Mg2PbS3 (space group P-3m1), (11-20) surface, 7.6 Å film / r2SCAN+D3(BJ) (remark: doubtful: it includes the strain energy of another functional's geometry) / E_surf 0.75 J/m^2
Hf2Co6B (space group Fm-3m), (111) surface, 4.3 Å film / r²SCAN / E_surf 2.48 J/m^2
CaSn2S3 (110) surface (space group #139), film thickness 5.7 Å / PET-OMAD-S (machine-learned potential) / E_surf 0.21 J/m^2
ZrCuSi (001) surface (space group #62), film thickness 10.8 Å / HSE06 (remark: doubtful: it includes the strain energy of another functional's geometry) / E_surf 2.41 J/m^2